At the r2SCAN+rVV10 level, the (211) face of Rh3PdIn4 (space group #229) shows an electron work function of 4.62 eV. At the DFT-r2SCAN level, the (10-12) face of Ti2BN (space group #194) shows an electron work function of 3.75 eV. At the DFT-r2SCAN level, the (101) face of η-Ta2N3 shows an electron work function of 5.18 eV. At the DFT-r2SCAN level, the (0001) face of Ti4Ta2Ge3C4 (space group #187) shows an electron work function of 5.56 eV. At the DFT-r2SCAN level, the (0001) face of Hf6Pb3C4 (space group #187) shows an electron work function of 4.82 eV. According to DFT-r2SCAN, the (221) surface of Cu2NiAl (space group P4/mmm) (no spin) has an electron work function of 4.63 eV. At the DFT-r2SCAN level, the (312) face of SrRh2P4 (space group #139) shows an electron work function of 3.92 eV. In experiments on ThN (Fm-3m), the work function is 3.1 eV. At the r2SCAN+rVV10 level, the (100) face of rock-salt thorium mononitride shows an electron work function of 2.53 eV.